DFT results

| crystal | symmetry | system | theory | remark | result |
|---|---|---|---|---|---|
| monoclinic HfO2 | P21/c | interstitial H, charge +1 | r2SCAN | - | minimum hydrogen–oxygen separation r_min 0.98 angstrom; bond-stretching force constant k between H and its nearest O neighbor 40.7 eV/Å²; distance between H and its 2nd closest neighboring O atom 1.90 angstrom; radial H–O force constant kr (2nd closest neighbouring O atom) -0.9 eV/Å²; separation between hydrogen and its 3rd closest neighbouring oxygen atom 2.28 angstrom; H–O stretching force constant for the 3rd nearest O atom -0.5 eV/Å² |
| hafnon (hafnium orthosilicate) | - | N_O, charge 0, spin 1/2, about Cs symmetry, nucleus: Hf with 7 O at 2.11 to 2.31 Å and 1 N at 2.27 Å, 2.27 Å from the atom with the most spin | r²SCAN on HSE06 geometries | the isotropic part lacks core polarization | ¹⁷⁷Hf isotropic hyperfine parameter a_iso -18.0 MHz; ¹⁷⁷Hf dipolar HFC A_dip (A∥ = A_iso + 2A_dip) -0.63 MHz |
| fluorite-type cobalt disilicide | Fm-3m | relaxed using the r2SCAN functional | HSE06 + Boltzmann transport with a constant mean free path | the same calculation in r2SCAN missed its lab check | apparent carrier concentration from the magnitude of the mean Hall coefficient at 295 K 2.81 ×10²² cm⁻³; 295 K Hall mobility per nm of MFP 2.39 cm² V⁻¹ s⁻¹ |
| the reaction Co(CH3CH(CH2)NC(CH3)NCH(CH3)CH3)* → Co* + CH3CH(CH2)NC(CH3)NCH(CH3)CH3* on Co(0001) | - | - | harmonic transition-state theory on RPBE//rev-vdW-DF2 | - | log10 kf(200 °C) in s⁻¹ -2.9; log10 kf(300 °C) in s⁻¹ -0.3; log10 kf(400 °C) in s⁻¹ 1.6; base-10 logarithm of the per-site reverse rate constant in s⁻¹ at 300 °C and unit coverages 2.9 |
| rutile TiO2 supercell (8 formula units) containing 1 oxygen vacancy and 2 Y substituting for Ti | - | (101) epilayer commensurately strained on MoO2, most stable atomic arrangement identified, sp. gr. P1, crystallographic axes of ideal rutile | PBEsol | the same calculation in PBEsol on the r2SCAN+rVV10 structure missed its lab check | electronic contribution to the permittivity along a 5.20; clamped-ion permittivity along the b axis 5.39; ε^∞_cc 5.89 |
| dissociation step *Sc(C2H4)Cl2 → *ScCl2 + *C2H4 on the (111) facet of Al3Sc terminated by both Al and Sc | - | - | r²SCAN+rVV10//rev-vdW-DF2 | this method puts whole depositions too far uphill | ΔrE for separately adsorbed species -0.18 eV |
| the reaction SiI2* → SiI* + I* on Si-terminated C54-TiSi2(111) precovered with 17.6 Si per nm² | - | 1.36 nm² cell | harmonic transition-state theory on optB88-vdW//rev-vdW-DF2 | the same calculation in rev-vdW-DF2 missed its lab check on clean surfaces' barriers; the surface itself rearranges; the layer rearranges into a lower form than its reference; the layer has a lower arrangement that the search missed; the search may have missed a lower arrangement of the layer | log10 kf(200 °C) in s⁻¹ 6.0; log10 kf(300 °C) in s⁻¹ 7.2; log10 kf(400 °C) in s⁻¹ 8.1; base-10 logarithm of the per-site reverse rate constant in s⁻¹ at 300 °C and unit coverages 2.2 |
| low-density a-InGaZnO4 (ρ = 5.24 g/cm³) | - | O atom (bonded to 1 In, 1 Ga and 1 Zn at 1.85 to 2.17 Å), defect-free, melt-quenched sample 8 | r²SCAN with semicore states | such values missed their lab check; a learned potential made the glass | ¹⁷O quadrupole coupling C_Q (eQV_zz/h) 4.58 MHz |
| silicon-I | - | C_Si–N_i center, lowest formation energy configuration for each q | HSE06 | - | change in defect formation energy at -1.5% volumetric strain under hydrostatic deformation, charge state 0 -194 meV; change in defect formation energy at +1.5% volumetric strain under hydrostatic deformation, charge state 0 186 meV; E_f(ε) − E_f(0) for charge state q = 0, biaxial strain ε = -2% in the (001) plane, most favorable orientation -722 meV; E_f(ε) − E_f(0) for charge state q = 0, biaxial strain ε = +2% in the (001) plane, most favorable orientation 112 meV; change in defect formation energy at -1% strain under uniaxial stress along [110] for charge state 0, most favorable orientation -232 meV; change in defect formation energy at +1% strain under uniaxial stress along [110] for charge state 0, most favorable orientation 12 meV |
| wurtzite CdS | P63mc | interstitial Cr | r²SCAN+rVV10 with HSE06 band edges | a lower state may be missing; a charge may not be stable; a further charge may be stable | maximum stable charge state, q_max 3 e |
| thermal ALD of Rh on Rh(111) using RhH(PF3)4 and NH3 | - | doses: 10 Pa for 2 s then 100 Pa for 10 s, with 5 s purges | a mean-field microkinetic model on rev-vdW-DF2 (worse than guessing on published processes) | this model missed its lab check; no growth of Rh, with solid Rh2P favoured; that may be false, as this functional puts deposition too far uphill; the precursor alone deposits more if its residues can form a compound; not yet steady | net Rh atom uptake per ALD cycle at 300 °C 0.084 atoms/nm² |
| magnesia (MgO) | Fm-3m | Y_Mg, net charge +1 e | HSE06 | - | onsite force constant Φii of the yttrium atom along any direction 24.0 eV/Å² |
| Cl_O in amorphous In-Zn oxide (In:Zn = 1:2) | - | O site originally coordinated by three Zn (1.92, 1.99, 2.08 Å) and one In (2.10 Å), EF at the CBM, referenced to ½Cl2 and ½O2 | HISS | a learned potential made the glass; not checked against measurements; one site in one model; the ion has left its site, so it's more like an interstitial near a neutral vacancy | E_f (q = -1) 4.22 eV |
| gas-phase dissociative electron attachment e⁻ + TeH(NEtMe) → Te(NEtMe) + H⁻ | - | - | r²SCAN-D4//ωB97X-D3(BJ) | not checked against measurements | thermochemical reaction threshold ΔE(0 K) 1.73 eV |
| aqueous conversion of [Co(C2H3O3)(H2O)4]⁺ (octahedral, quartet, ligand bound by 1 alcohol OH and 1 carboxyl O, protonated at coordinated alcohol O) to [Co(C2H3O3)(H2O)5]⁺ (octahedral, quartet, ligand bound by 1 carboxyl O, protonated at alcohol O) | - | balanced by liquid water; ligand, in any protonation state: glycolate | ωB97M-V/SMD//B3LYP-D4 with 12 explicit outer waters and a learned potential's vibrations | not checked against measurements; unsure by about 10 kJ/mol | standard-state Gibbs free energy change (25 °C) 15.0 kJ mol⁻¹ |
| gas-phase DEA channel As(CF3)3 + e⁻ → As(CF3)2⁻ + CF3 | - | - | r²SCAN-D4//ωB97X-D3(BJ) | not checked against measurements | thermochemical reaction threshold ΔE(0 K) -0.01 eV |
| non-crystalline In–Ga–Zn oxide with [In]:[Ga]:[Zn] = 2:1:3 | - | Zn atom (bonded to 4 O; 2.40 Å from the defect) at interstitial H (charge -1; as a hydroxyl; nearest metals Zn at 2.4 Å, Zn at 2.6 Å, In at 2.7 Å, In at 2.7 Å and Zn at 2.8 Å) | r2SCAN | such values missed their lab check; a learned potential made the glass; it may ionize in a larger cell; metals trap two of the electrons, and in HSE06 such forms are almost never as stable as charge +1; includes a lasting rearrangement of the glass | ⁶⁷Zn quadrupolar coupling constant C_Q 21.3 MHz; electric field gradient asymmetry parameter 0.70 |
| non-crystalline In–Ga–Zn oxide with [In]:[Ga]:[Zn] = 5:1:6 | - | Ga atom (neighbours O at 1.82, 1.84 and 1.95 Å; nearest metal Zn at 2.69 Å; 2.47 Å from the defect) with the most spin in its sphere at an O vacancy holding one H (charge 0; as H on metal; the missing O was bonded to 3 In and 1 Ga; nearest metals In at 2.2 Å, Ga at 2.5 Å, In at 2.7 Å, In at 2.9 Å and Zn at 3.4 Å) | HSE06 on r²SCAN geometries | not checked against measurements; a learned potential made the glass; it may ionize in a larger cell; this method's Ga and In couplings were 30 to 70% too small in two measured radicals; the isotropic part lacks core polarization; this form is never the stable one in HSE06 | ⁶⁹Ga isotropic hyperfine coupling constant 1306 MHz; principal value of A(⁶⁹Ga) with the smallest magnitude 1244 MHz; ⁶⁹Ga HFC tensor principal value of intermediate magnitude 1250 MHz; ⁶⁹Ga hyperfine coupling Azz (largest-magnitude principal value) 1423 MHz |
| hydrogen–iron neutral-atom pair in isolation | - | lowest electronic state found, unrestricted calculation | scalar-relativistic r²SCAN | - | ⟨S²⟩ value at R = 0.05 Å 3.75; ⟨S²⟩ value at R = 0.07 Å 3.75; ⟨S²⟩ value at R = 0.1 Å 3.75; ⟨S²⟩ value at R = 0.125 Å 3.75; ⟨S²⟩ value at R = 0.15 Å 3.75; ⟨S²⟩ value at R = 0.2 Å 3.75 |
| clean (111) surface of copper | - | reaction [C2F3O2]* + HfCp(NMe2)3 → NMe2* + [C2F3O2]Hf(C5H5)(NMe2)2* (HfCp(NMe2)3 = (cyclopentadienyl)tris(dimethylamido)hafnium) at a full inhibitor layer of CF3COOH (bound by CF3COOH → C2O2F3* + ½ H2; 6.1 per nm²), lateral cell area 1.48 nm², under 10 Pa of gas | transition-state theory on r²SCAN+rVV10 | not checked against measurements; a surface atom is drawn up, over an unknown barrier; an unconfirmed saddle; its electronic state is in doubt; the adsorbed precursor is ionized, so this holds only at about one per cell; with estimated vibrations | activation energy of the reaction from the adsorbed state, from the local Arrhenius slope at 250 °C 2.40 eV; log10(A / s⁻¹) for the reaction from the adsorbed state at 250 °C 12.7; common logarithm of the forward reaction rate coefficient (per second, from the adsorbed state) at 250 °C -10.4; log10(forward TOF / s⁻¹) at 250 °C, without the back reaction -16.5 |
| amorphous In-Ga oxide (In:Ga = 3:1) | - | Ga atom (bonded to 5 O at 1.88 to 2.12 Å), defect-free, quenched sample 1 | HSE06 on r²SCAN geometries | such values missed their lab check; a learned potential made the glass | ⁷¹Ga QCC (C_Q) -18.3 MHz |
| non-crystalline Si3N4 with surface concentrations [NH2] = 4.3 nm⁻² and [NH] = 4.3 nm⁻² | - | etch step (*N)3Si(NH2) + HF(g) + H2O(g) → (*N)2SiF(NH2) + *NH + H2O(g) (HF breaking the Si-N back bond, with H2O as the proton's relay), initial d(Si-N) = 1.72, 1.75, 1.77, 1.77 Å at the reacting Si, 1.77 Å bond broken, cell area 1.16 nm² | r²SCAN+rVV10 | its edge-sharing tetrahedra may be unusually reactive; one patch of a glass that a learned potential made; one site of one small amorphous model; the surface is metastable, as it has a lower form | ZPE(separated products) − ZPE(separated reactants) 0.13 eV |
| gas-phase reaction AsH2(CF3) → AsH2 + CF3 | - | - | a collision-limit estimate on ωB97M(2)//PBE0-D3(BJ) | not checked against measurements | upper-limit estimate of log10(k∞ / s⁻¹) at T = 200 °C -11.6; upper-limit estimate of log10(k∞ / s⁻¹) at T = 300 °C -6.4; upper-limit estimate of log10(k∞ / s⁻¹) at T = 400 °C -2.8 |
| glassy GeS2 | - | reaction Ge-S + HF → Ge-F + H-S of one molecule with one Ge-S bond, breaking one 2.35 Å bond, chosen for its low saddle-point energy, between an attacked Ge with 2 S ligands and a leaving S linking 2 Ge at an angle of 83° | PBE0-D3(BJ) on r²SCAN+rVV10 geometries | the same calculation in r2SCAN+rVV10 missed its lab check on reaction energies; a learned potential made the glass; the attacked bond doesn't fully break | E(product) − E(empty glass) − E(free molecule) -0.36 eV |
| a-InGaO (In:Ga = 1:1) | - | O atom (neighbours In at 2.08 Å (which has 5 O), In at 2.14 Å (6 O), In at 2.18 Å (6 O)), pristine, quenched model 1, 1 eV broadening, energies calibrated against the measured ZnO peak | r²SCAN with half a core hole | such values missed their lab check; a learned potential made the glass | rising-edge energy at 0.25 Mb in the O K-edge absorption spectrum 530.78 eV; spectral centroid Ec of the oxygen K-edge absorption in the range 528 to 548 eV 538.39 eV; position of the 1st of 4 absorption peaks at the O K edge 532.3 eV; energy of the 2nd of 4 maxima in the oxygen K-edge X-ray absorption spectrum 536.3 eV; energy of the 3rd of 4 peaks in the O K-edge XAS spectrum 538.6 eV; energy of the 4th of 4 peaks in the oxygen K-edge X-ray absorption spectrum 543.5 eV |
| heavily lanthanum-doped In2O3 (Ia-3) with 6.25% indium-site substitution (1.9×10²¹ cm⁻³) | - | ordered array of neutral impurities, 6 nearest-neighbor O, pure host's r2SCAN lattice, local symmetry 2, spin-orbit coupling neglected | HSE06 on r²SCAN geometries | not checked against measurements; another form is close in energy, and other methods may prefer it | number of free carriers each dopant contributes to the host bands 0.00; theoretical doped-supercell band gap (filled to empty bands, sampled k-points) 2.832 eV |
| Cl-for-Al substitution at the coincidence-site-lattice interface of Al3Sc(111) with O-terminated α-quartz SiO2(0001) | - | Γ = 1/0.87 atoms/nm², 3:4 interface supercell, twisted by 30°, SiO2 lattice strained 1.7% and 1.7% | PBEsol | not checked against measurements; an idealized interface, with no sites tried inside the SiO2; the partner has distorted; a lower structure may exist | solute segregation energy to the energetically preferred site from a substitutional site in bulk Al3Sc (negative if bound) -3.32 eV |
| gas-phase reaction [In(NH2)]2 → 2 In(NH2) | - | - | a collision-limit estimate on CCSD(T)//PBE0-D3(BJ) | not checked against measurements | upper-limit estimate of log10(k∞ / s⁻¹) at T = 200 °C 4.9; upper-limit estimate of log10(k∞ / s⁻¹) at T = 300 °C 7.2; upper-limit estimate of log10(k∞ / s⁻¹) at T = 400 °C 8.8 |
| amorphous InGaZnO4 layer capped with amorphous HfO2 | - | int. 2 | TASK | one small model of the interface; the same calculation in HSE06 missed its lab check | valence band discontinuity, Ev of amorphous InGaZnO4 minus Ev of amorphous HfO2 -0.39 eV; conduction band step going from amorphous InGaZnO4 up to amorphous HfO2 3.24 eV |
| adsorbed [Ru(acac)3] on the (0001) surface of ruthenium | - | acac: acetylacetonate | optB88-vdW//rev-vdW-DF2 | the same calculation in rev-vdW-DF2 missed its lab check; an adsorbed state has a lower form, perhaps behind a barrier | adsorption energy (negative values indicate binding) -3.08 eV; ΔE_form (ref. Ru(s), CH4(g), H2O(g), H2(g)) 13.34 eV |
| reaction TiCpCl3* + H* → TiCl3* + CpH* on Al-terminated γ-TiAl(110) | - | - | rev-vdW-DF2 | this method missed its lab check; the path may rise further; only an estimate, as no saddle converged | energy barrier measured from the isolated adsorbed reactants 0.86 eV |
| unpassivated, adsorbate-free Si(001) surface, 2×1 | - | reaction Si3H8(g) → SiH(SiH3)2* + H* (dissociative adsorption; SiH(SiH3)2 goes to the Ge atom and H to the Si atom) at neighbouring atoms of two dimers in one row (bare Si and bare Ge), periodic surface cell, 2.36 nm² | RPBE//r²SCAN+rVV10 | not checked against measurements; a state with two lone dangling bonds may have a lower, spin-polarized form | reaction energy relative to the separated reactants -0.87 eV |